Simulation summary

With PBE, we obtain for TiBiFe2O6 (R3) (-2.25% axial strain along [11-20] at fixed cross-section) (remark: doubtful: the cells may differ in a second way, such as a distortion that only some of them made, so their differences needn't come from the stated change) a magnetization M of 0.03 Bohr magnetons per atom.